{"compound": "CsK2I3", "space_group": "No. 164", "method": "HSE", "calculated minimum direct energy gap [eV]": 4.804, "VRH shear modulus G [GPa]": 5.25, "Hill-averaged Young's modulus [GPa]": 13.42, "elastic stiffness c11 [GPa]": 16.39, "elastic stiffness c12 [GPa]": 5.67, "elastic stiffness c13 [GPa]": 7.93}
{"compound": "CI3F", "space_group": "No. 62", "system": "at 4.5 GPa", "method": "rVV10", "remark": "doubtful", "electron band mass [mₑ]": 1.07}
{"compound": "CsNa2AsSe4", "space_group": "No. 121", "method": "r²SCAN", "formation energy from the elements [eV atom⁻¹]": -0.89}
{"compound": "Sn3Br2I4", "space_group": "No. 164", "method": "r2SCAN+rVV10", "reciprocal of the direction-averaged inverse hole effective mass [mₑ]": 3.171}
{"compound": "TiNbN2", "space_group": "No. 166", "system": "using the TiVN2 cell parameters", "method": "r²SCAN", "average DOS within approximately ±0.2 eV of the Fermi level [states/eV per atom]": 0.355, "average v_F [10⁵ m/s]": 8.183}
{"compound": "Hf3Zr3PdSb2", "space_group": "No. 189", "method": "DFT-LDA", "average DOS within approximately ±0.2 eV of the Fermi level [states/eV per atom]": 0.682}
{"compound": "KTl2TaSe4", "space_group": "No. 121", "system": "using the RbTl2TaSe4 cell parameters", "method": "rVV10", "calculated E_g [eV]": 2.04}
{"compound": "SbPOCl8", "space_group": "No. 62", "method": "rVV10", "calculated minimum direct energy gap [eV]": 1.446}
{"compound": "monoclinic strontium aluminate", "system": "-1% (100) biaxial strain", "method": "GGA-PBEsol", "electron band mass [mₑ]": 0.41}
{"compound": "Mn3Co4Si", "space_group": "No. 123", "method": "r²SCAN", "magnetic moment per atom [μB/atom]": 1.66}
{"compound": "BaCr2O5", "space_group": "No. 59", "system": "under uniaxial strain of +4.5% in the [001] direction", "method": "r²SCAN", "remark": "doubtful: the result may have an error that comes from the set-up or the analysis", "maximum local spin moment [Bohr magnetons]": 1.602}
{"compound": "TiTa5Ge3", "space_group": "R3", "system": "-0.8% biaxial strain in the (0001) plane", "method": "r²SCAN", "(0001) out-of-plane strain [%]": 0.870}